Simulation summary

K5HF4 [R-3m]; r2SCAN; mean electron effective mass: 0.56 m_e
Ca5Sb3 [P63/mcm]; r2SCAN+rVV10; net magnetic moment: 0.12 μB/atom
monoclinic silver magnesium chloride Ag5MgCl12 [C2/m]; r2SCAN+rVV10; mean Bader charge (Ag): 0.84 e; mean Bader charge (Mg): 1.74 e; mean Bader charge (Cl): -0.50 e
monoclinic calcium zinc phosphide Ca3Zn2P4 [C2/m]; r2SCAN; bulk modulus: 65 GPa
trigonal Na2SnAs2Se6 [P-3]; HSE06; computed least direct gap: 1.53 eV; computed band gap with spin-orbit coupling: 0.98 eV; computed least direct gap with spin-orbit coupling: 1.45 eV
monoclinic cobalt silicide CoSi [P21/c]; r2SCAN; elastic constant (C46): 7.8 GPa
Y2NiRhO6 [C2/m]; r2SCAN+U; electron mass (along b): 2.6 m_e; electron mass (at 2° from c): 2.7 m_e; electron mass (at 2° from the normal to the bc plane): 5.9 m_e
trigonal intermetallic Pd4PtAu7 [P-3m1]; r2SCAN; reflectance (450 nm): 57 %; reflectance (550 nm): 61 %; reflectance (633 nm): 66 %; reflectance (650 nm): 66 %
tetragonal intermetallic V3Cr2Fe [P4/mmm]; r2SCAN (remark: metallic, and in good metals electrons carry most of the heat); bulk over shear modulus: 1.54; longitudinal sound speed: 6.03 km/s; transverse sound speed: 3.56 km/s; mean sound speed: 3.94 km/s; Debye temperature: 503 K; minimum lattice thermal conductivity: 1.3 W/(m K)
orthorhombic intermetallic Tb3Cu4Sn4 [Immm]; r2SCAN; interband ε2 (3 eV): 17; interband ε2 (5 eV): 8.9
orthorhombic intermetallic Zr6Rh5Au [Immm]; r2SCAN; states at Fermi level with spin-orbit coupling: 0.90 per eV per atom
V3Ru3Pt2 [Pmmm]; r2SCAN (remark: metallic, and in good metals electrons carry most of the heat); bulk over shear modulus: 1.78; longitudinal sound speed: 5.93 km/s; transverse sound speed: 3.36 km/s; mean sound speed: 3.74 km/s; Debye temperature: 463 K; minimum lattice thermal conductivity: 1.2 W/(m K)